According to a collision-limit estimate on CCSD(T)//PBE0-D3(BJ), the gas-phase reaction SnCl3I → SnCl3 + I (remark: not checked against measurements) has a log₁₀ of the upper-bound high-pressure-limit rate coefficient in s⁻¹ at 200 °C of -9.5, a log₁₀ of the upper-bound high-pressure-limit rate coefficient in s⁻¹ at 300 °C of -4.9 and a log₁₀ of the upper-bound high-pressure-limit rate coefficient in s⁻¹ at 400 °C of -1.7. According to a collision-limit estimate on PBE0-D3(BJ), the gas-phase reaction Cd(NMe2)2 → Cd(NMe2) + NMe2 (remark: not checked against measurements) has a log₁₀ of the upper-bound high-pressure-limit rate coefficient in s⁻¹ at 200 °C of -1.2, a log₁₀ of the upper-bound high-pressure-limit rate coefficient in s⁻¹ at 300 °C of 2.5 and a log₁₀ of the upper-bound high-pressure-limit rate coefficient in s⁻¹ at 400 °C of 5.1. According to a collision-limit estimate on CCSD(T)//PBE0-D3(BJ), the gas-phase reaction SiCl2(OiPr)2 → SiCl2(OiPr) + OiPr (remark: not checked against measurements) has a log₁₀ of the upper-bound high-pressure-limit rate coefficient in s⁻¹ at 200 °C of -36.1, a log₁₀ of the upper-bound high-pressure-limit rate coefficient in s⁻¹ at 300 °C of -26.1 and a log₁₀ of the upper-bound high-pressure-limit rate coefficient in s⁻¹ at 400 °C of -19.0. According to a collision-limit estimate on PBE0-D3(BJ), the gas-phase reaction CuCl(OH2) → CuCl + H2O (remark: not checked against measurements) has a log₁₀ of the upper-bound high-pressure-limit rate coefficient in s⁻¹ at 200 °C of 4.1, a log₁₀ of the upper-bound high-pressure-limit rate coefficient in s⁻¹ at 300 °C of 6.2 and a log₁₀ of the upper-bound high-pressure-limit rate coefficient in s⁻¹ at 400 °C of 7.7.